According to rev-vdW-DF2, hydrogen loss from adsorbed CH₃NCHC(CH₂)OH (CH₃NCHC(CH₂)OH* → CH₃NCHC(CH₂)O* + H*) on the Ni/Si-terminated NiSi(010) slab with bulk axes b < a < c (remark: this method missed its lab check) has a barrier height from the adsorbed reactant to the transition state of 0.31 eV and an E_a,app (from the gas-phase reactant) of -2.41 eV.